Calculated properties

Calculations on Ag2Ga2TeSe3 (C2) (temperature: 300) with PET-MAD, anharmonic (SCPH), static frequency at 300 K, on a structure that the potential relaxed and DFT didn't yield a static SCPH frequency of the lowest zone-center optical mode at 300 K using an MLIP of 23 cm⁻¹.

With PET-MAD, anharmonic (SCPH), static frequency at 300 K, on a structure that the potential relaxed and DFT didn't, we obtain for beta-Ag2MoO4 (temperature: 300) a static SCPH frequency of the lowest zone-center optical mode at 300 K using an MLIP of 53 cm⁻¹.

With PET-MAD, anharmonic (SCPH), static frequency at 300 K, on a structure that the potential relaxed and DFT didn't, we obtain for Sr2Nb5O9 (P4/mmm) (temperature: 300) a static SCPH frequency of the lowest zone-center optical mode at 300 K using an MLIP of 67 cm⁻¹.

Calculations on In2Ti2O7 (C2/m) (temperature: 300) with PET-OMat, anharmonic (SCPH), static frequency at 300 K, on a structure that the potential relaxed and DFT didn't yield a static SCPH frequency of the lowest zone-center optical mode at 300 K using an MLIP of 108 cm⁻¹.